Ti2CS MAX phase: theory against experiment

### Resistivity at 300 K
| source | value | notes |
|---|---|---|
| measured | 52 μΩ cm | 211 MAX phase, 300 K |
| DFT-PBEsol | 14.81 μΩ cm | calculated |